Computed values

| crystal | system | method | remark | lowest frequency of resonant phonon scattering, identified from phase shifts, sharp or broad [THz] |
|---|---|---|---|---|
| corundum (alumina) | Sr-on-Al substitution, charge -1, Sr relaxed off the site | PBEsol (partly with r2SCAN force constants) + T-matrix | not checked against measurements; the defect's scattering is probably a little low; a charged defect's resonance can depend on the cell's size | 3.6 |
| 3C-silicon carbide | As interstitial, charge +5 | PBEsol (partly with r2SCAN force constants) + T-matrix | not checked against measurements; the defect's scattering is probably a little low; a charged defect's resonance can depend on the cell's size | 4.8 |